{"formula": "Na3MnCr2O6", "sg": "C2/m", "xc": "r2SCAN+U", "electron effective mass [m_0]": 15.00}
{"formula": "C9H12O4", "sg": "P-1", "xc": "r2SCAN+rVV10", "electron effective mass [m_0]": 4.70}